Calculated properties

r²SCAN50 gives AsB5N2P2 [#119] (-2% [001] uniaxial strain) a theoretical band gap of 3.41 eV.

DFT-PBEsol predicts that BeCdSSe [R3m] has a theoretical band gap of 1.06 eV.

DFT-HSE06 predicts that BaCu3 [#166] (in the BaPt3 lattice) has a theoretical band gap of 0.00 eV.

HSEsol gives AlC3Ga2W6 [#8] a theoretical band gap of 0.00 eV.

HLE17 predicts that ordered ZrSi0.5Ge0.5O4 [#119] has a theoretical band gap of 4.89 eV.

DFT-HSE06 predicts that InGa3BAs5 [Cm] has a theoretical band gap of 1.02 eV.

evGW@r²SCAN gives SbN9 [R-3] (at 2 GPa) a theoretical band gap of 4.87 eV.

DFT-PBEsol gives Co2GaY3 [#123] (ε_biax = -2.25% in the (001) plane) a theoretical band gap of 0.00 eV.

WC gives O2SSc2 [#164] (ε_biax = -1.5% in the (0001) plane) a theoretical band gap of 1.85 eV.

DFT-PBEsol gives F2IK [#194] (ε_biax = -1.5% in the (10-10) plane) a theoretical band gap of 1.57 eV.

SCAN+rVV10 predicts that fluorite-type CoSi2 [Fm-3m] (-1% biaxial strain in the (111) plane) has a theoretical band gap of 0.00 eV.

HSE06+D3(BJ) gives ordered SnS1.5Te0.25Se0.25 [#6] (remark: doubtful) a theoretical band gap of 0.34 eV.